When W substituting for Zn (site 1 of 2) in 4H-ZnS (P63mc) (1 in 16) is calculated with r2SCAN, the substitution energy E_sub is 4.75 eV.

When monoclinic ordered GaTe0.5S0.5 (C2/m) is calculated with PET-OMAD-S+D3(BJ) (machine-learned potential), the ΔE_f is -0.45 eV per atom.

When tetragonal Ni3GeSe4(100) (I-42m) (10.7 Å film) is calculated with r2SCAN, the electronic density of states near the Fermi level (within about 0.2 eV) is 0.684 states/eV per atom.

We ran rVV10 on CdAt2 (C2/m) (remark: doubtful) and found that its directional harmonic mean hole mass ⟨1/m_h*⟩⁻¹ is 0.728 m_e.

When tetragonal MnCo2Ga4 (P4/mmm) is calculated with PBEsol, the lattice parameter a is 3.990 Å and the lattice parameter c is 5.703 Å.

We ran OFR2 on rhombohedral MgZn4S3Te2 (R3m) (remark: doubtful: it includes the strain energy of another functional's geometry) and found that its ΔE_f is -0.72 eV per atom.

When monoclinic ScIn2Al2N5 (Cm) is calculated with PBEsol, the incompressibility is 160 GPa.

When Ga-site Si (Si_Ga) in hexagonal Ta4GaC3 (P6_3/mmc) (25% Si) is calculated with HSEsol, the electronic density of states near the Fermi level (within about 0.4 eV) is 0.265 states/eV per atom.

We ran r2SCAN on trigonal Na2ThAs2 (P-3m1) and found that its theoretical lowest direct bandgap is 1.885 eV.

We ran PBEsol on cubic Pd2AuBi(110) (Fm-3m) (7.0 Å film) and found that its γ_surf is 0.89 J/m^2.

When a neutral Ni vacancy (V_Ni) (site 1 of 2) in hexagonal HfTaNi6 (P-6m2) (24-atom cell, from the pure elements) is calculated with r2SCAN, the E_form is 1.79 eV.

When a neutral Mo vacancy (V_Mo) in tetragonal Ti3Mo2Ni (P4/mmm) (24-atom cell, from the pure elements) is calculated with HSE06 (remark: doubtful: it includes the strain energy of another functional's geometry), the E_form is 1.84 eV.

When orthorhombic Rb2Na2MgCd3Bi4 (Fmm2) is calculated with PBEsol, the transverse sound velocity v_t of the polycrystalline aggregate is 1.175 km/s and the Debye characteristic temperature from elastic data is 121.8 K.

When Ga-site Bi (Bi_Ga) in wurtzite GaAs (P6_3mc) (1 in 18) is calculated with HSE06, the substitution energy E_sub is 2.47 eV.

When orthorhombic WMoSe2Te2 (Pmm2) is calculated with HSE06, the theoretical largest gap near E_F is 1.196 eV and the theoretical highest occupied to lowest unoccupied eigenvalue gap is 1.196 eV.

We ran PBEsol on tetragonal Be2Nd2SiO7(100) (P-42_1m) (3.7 Å film) and found that its mean nearest-neighbor separation is 1.667 Å, its film thickness measured between the outermost atomic centers is 2.377 Å and its min. internuclear distance is 1.523 Å.

When orthorhombic Mn5FeCo6(010) (Cmmm) (17.9 Å film) is calculated with r2SCAN, the E_vac − E_F is 4.40 eV.

When the neutral H interstitial (H_i) in orthorhombic SrZrCu10 (Pmmm) (24-atom cell) is calculated with HSE06, the electronic density of states near the Fermi level (within about 0.4 eV) is 0.359 states/eV per atom.

We ran MS-PBEl on a neutral Pt vacancy (Vac_Pt) in cubic V6PtGa (Pm-3) (32-atom cell) and found that its electronic density of states near the Fermi level (within about 0.4 eV) is 1.202 states/eV per atom.

We ran HSE06 on a neutral Co vacancy (site 1 of 4) in Ta2NbWCo8 (P3m1) (36-atom cell, from the pure elements) (remark: doubtful: it includes the strain energy of another functional's geometry) and found that its E_form is 1.65 eV.

When cubic NaLi2Sb(110) (Fm-3m) (7.2 Å film) is calculated with HISS+SOC, the electron affinity is 3.15 eV.

When Al-site Zn (Zn_Al) (next to 10 Al) in triclinic LaMnAl11 (P-1) (1 in 22) is calculated with PBEsol, the substitution energy E_sub is -0.16 eV.

When Pd-site Cd (Cd_Pd) (site 3 of 4) in rhombohedral Pd20Te7 (R-3) (1 in 20) is calculated with PBEsol, the substitution energy E_sub is 0.14 eV.

We ran PBEsol on a neutral S vacancy (next to 1 Cd and 3 Zn) in Cd2Zn3S2Te3 (R3m) (30-atom cell, from the pure elements) and found that its E_form is 2.50 eV.